Calculated properties

Within r²SCAN+rVV10, a Cl atom (bonded to S, and to Si of the surface; one of 2 alike) of intact adsorbed SOCl2 on clean Si(100)-p(2×2) with buckled dimers (coverage 0.85 per nm²) (remark: at best metastable, as a reacted form is lower; a bond of the surface opens) is found to have a Cl-S bond distance of 2.46 Å, a d(Cl–Si_surf) of 2.18 Å and a height above the topmost non-hydrogen atom of the adsorbate-free surface of 1.8 Å.